Computed values

Calculations on Ti3Ir2CoIn2Al (space group Amm2) with MACE-MPA-0 (machine-learned potential) yield a V/N of 16.0 Å³/atom.